Calculated properties

Q: What does RPBE on rescaled rev-vdW-DF2 geometries give for B in place of one Ru atom 4.6 Å below the Ru(10-10) surface (remark: the same calculation in rev-vdW-DF2 missed its lab check on pure metals)?
A: The E$_{subst}$ for B replacing Ru, with μ(B) = E(BH$_{3}$, gas) − (3/2)E(H$_{2}$, gas) and μ(Ru) = E(solid Ru) per atom is 1.09 eV.

Task: estimate the r2SCAN+rVV10 on rescaled rev-vdW-DF2 geometries result for Si-terminated PtSi(011) with one Pt atom 4.0 Å below the surface replaced by Zn (indices refer to a cell with b < a < c) (remark: the same calculation in rev-vdW-DF2 missed its lab check on pure metals).
Answer: substitution energy E$_{sub}$ (Zn on the Pt site, elemental solid reference states) 2.22 eV

Q: What does BEEF-vdW on rescaled rev-vdW-DF2 geometries give for the MnP-type RhSi(011) slab in which one Rh atom 3.3 Å below the Si-terminated surface is replaced by Ge (indices refer to a cell with b < a < c) (remark: the same calculation in rev-vdW-DF2 missed its lab check on pure metals; a whole plane shifted sideways, so it may depend on the slab's size; metastable, as a structure with a displaced host atom lies lower)?
A: The substitution energy E$_{sub}$ (Ge on the Rh site, elemental solid reference states) is 2.86 eV.

Task: estimate the r2SCAN+rVV10 on rescaled rev-vdW-DF2 geometries result for Ti substituting for one Sc atom at a depth of 0.2 Å in Al/Sc-terminated Al$_{3}$Sc(111) (remark: the same calculation in rev-vdW-DF2 missed its lab check on pure metals).
Answer: substitution energy E$_{sub}$ (Ti on the Sc site, elemental solid reference states) 0.10 eV and energy of segregation from the corresponding site 4.9 Å deep to this site (negative if favorable) -0.16 eV

Q: What does rev-vdW-DF2 give for Mo in place of one W atom 4.4 Å below the W(110) surface (remark: this method missed its lab check on pure metals)?
A: The substitution energy E$_{sub}$ (Mo on the W site, elemental solid reference states) is -0.03 eV.

Task: estimate the RPBE on rescaled rev-vdW-DF2 geometries result for a single In-for-Mo substitution 3.1 Å under the terminating Si plane of tetragonal MoSi$_{2}$(112) (remark: the same calculation in rev-vdW-DF2 missed its lab check on pure metals; metastable, as a structure with a displaced host atom lies lower).
Answer: E$_{subst}$ for In replacing Mo, with μ(In) = E(InH$_{3}$, gas) − (3/2)E(H$_{2}$, gas) and μ(Mo) = E(solid Mo) per atom 2.32 eV and energy of segregation from the corresponding site 5.0 Å deep to this site (negative if favorable) -0.59 eV

Task: estimate the RPBE on r2SCAN geometries result for Be on Ta's site in amorphous Ta2N (mean over sites) (remark: not checked against measurements; a learned potential made the glass).
Answer: substitutional defect formation energy (bulk Be and bulk Ta reservoirs) 0.62 eV

Task: estimate the PBEsol on r2SCAN geometries result for Ti at an W site in a-W$_{36}$Si$_{14}$N$_{50}$ (arithmetic mean over sites) (remark: not checked against measurements; a learned potential made the glass).
Answer: substitutional defect formation energy (bulk Ti and bulk W reservoirs) -2.22 eV

Q: What does RPBE on rescaled rev-vdW-DF2 geometries give for substitutional Br at a site 4.6 Å below the Mo(100) surface (remark: the same calculation in rev-vdW-DF2 missed its lab check on pure metals)?
A: The substitution energy ΔE$_{sub}$ (Br source: HBr gas minus 0.5 H$_{2}$, Mo sink: solid Mo) is 4.61 eV.

Task: estimate the r2SCAN+rVV10 on rescaled rev-vdW-DF2 geometries result for the NiAl(110) slab with one N atom substituted at the Al site 2.1 Å below its Al/Ni-terminated surface (structural relaxation displaces nitrogen from the site) (remark: the same calculation in rev-vdW-DF2 missed its lab check on pure metals; metastable, as the impurity lies lower away from the site).
Answer: E$_{subst}$ for N replacing Al, with μ(N) = E(NH$_{3}$, gas) − (3/2)E(H$_{2}$, gas) and μ(Al) = E(solid Al) per atom 4.03 eV and energy of segregation from the corresponding site 4.2 Å deep to this site (negative if favorable) -0.70 eV

Task: estimate the r2SCAN+rVV10 on rescaled rev-vdW-DF2 geometries result for S in place of one Ta atom 3.3 Å below the Si-terminated TaSi2(10-12) surface (S relaxes off the site) (remark: the same calculation in rev-vdW-DF2 missed its lab check on pure metals; a host atom moved far off its site; metastable, as a structure with a displaced host atom lies lower).
Answer: energy to replace one tantalum atom with sulfur, using gaseous H$_{2}$S minus H$_{2}$ as the source and solid tantalum as the sink 3.92 eV and energy of segregation from the corresponding site 4.2 Å deep to this site (negative if favorable) -0.51 eV

Task: estimate the BEEF-vdW on rescaled rev-vdW-DF2 geometries result for Si-terminated Mo$_{3}$Si(110) with one Mo atom 1.5 Å below the surface replaced by P (structural relaxation displaces phosphorus from the site) (remark: the same calculation in rev-vdW-DF2 missed its lab check on pure metals).
Answer: E$_{subst}$ for P replacing Mo, with μ(P) = E(PH$_{3}$, gas) − (3/2)E(H$_{2}$, gas) and μ(Mo) = E(solid Mo) per atom 0.15 eV and energy of segregation from the corresponding site 4.1 Å deep to this site (negative if favorable) -0.71 eV

Task: estimate the RPBE on rescaled rev-vdW-DF2 geometries result for substitutional In at the Al site 2.7 Å below the Al-terminated γ-TiAl(110) surface (Miller indices in the 4-atom cell setting) (remark: the same calculation in rev-vdW-DF2 missed its lab check on pure metals).
Answer: E$_{subst}$ for In replacing Al, with μ(In) = E(InH$_{3}$, gas) − (3/2)E(H$_{2}$, gas) and μ(Al) = E(solid Al) per atom -1.01 eV and energy of segregation from the corresponding site 5.5 Å deep to this site (negative if favorable) -0.02 eV

Task: estimate the r2SCAN+rVV10 on rescaled rev-vdW-DF2 geometries result for Ga_Al in CoAl(110) (top surface layer, Al/Co-terminated) (remark: the same calculation in rev-vdW-DF2 missed its lab check on pure metals; the slab may have a lower magnetic state).
Answer: E$_{subst}$ for Ga replacing Al, with μ(Ga) = E(GaH$_{3}$, gas) − (3/2)E(H$_{2}$, gas) and μ(Al) = E(solid Al) per atom -1.37 eV and energy of segregation from the corresponding site 4.1 Å deep to this site (negative if favorable) -0.49 eV

Task: estimate the r2SCAN+rVV10 on rescaled rev-vdW-DF2 geometries result for Ti_Ru in RuSi(110) (CsCl type, Ru/Si termination, depth 2.2 Å) (remark: the same calculation in rev-vdW-DF2 missed its lab check on pure metals).
Answer: substitution energy E$_{sub}$ (Ti on the Ru site, elemental solid reference states) 0.51 eV and energy of segregation from the corresponding site 4.2 Å deep to this site (negative if favorable) -0.73 eV

Q: What does RPBE on rescaled rev-vdW-DF2 geometries give for substitutional Zn at a site 1.8 Å below the Rh(100) surface (remark: the same calculation in rev-vdW-DF2 missed its lab check on pure metals)?
A: The substitution energy E$_{sub}$ (Zn on the Rh site, elemental solid reference states) is -0.48 eV and the energy of segregation from the corresponding site 3.7 Å deep to this site (negative if favorable) is -0.10 eV.